First-principles data

Ga₃InZn₁₄O₂₀ in P2/m was studied in GGA-PBEsol, where its rigidity modulus equals 47 GPa and its E equals 127 GPa.